First-principles data

Ag$_2$In$_2$SeTe$_3$ (P1) was studied in PBE+D3(BJ) (remark: doubtful: so small a gap may close between the k-points), where its calculated energy gap equals 0.09 eV.
Mo$_4$V (Fmmm) (uniaxial strain ∥ [100]: -4.5%, transverse dimensions constant) was studied in PET-OMAD-S (machine-learned potential), where its total energy per atom referenced to zero strain equals 41.70 meV atom⁻¹ and its stress along the uniaxial loading direction (positive for tension) equals -20.93 GPa.
Within GGA-PBEsol, Al$_2$NbO$_8$Ta (Cm) (biaxially strained by +1.2% in the (001) plane) (remark: doubtful) is found to have a hole effective mass m$_h$* harmonically averaged over directions of 2.884 m_e.
Within DFT-LDA, Hf3NbO8 (Amm2) (remark: doubtful: a missing or small moment may come from starting with too little spin, or none) is found to have a calculated energy gap of 0.00 eV.
Within r2SCAN meta-GGA, wurtzite indium bismuthide (remark: without LO-TO splitting) is found to have a top zone-centre optical mode of 147 1/cm.
B$_2$CGePb (Ima2) was studied in revPBE, where its D(E) averaged from about 0.2 eV below to about 0.2 eV above E$_F$ equals 0.174 states/eV per atom.
Within PBE+D3(BJ), Mo$_4$S$_5$Se$_3$ (Cm) (remark: doubtful) is found to have an electron effective mass of 0.55 m_e.
Within PBE+U, La2Y2Ni3O10 (I4/mmm) is found to have a largest on-site spin moment of 1.560 μB.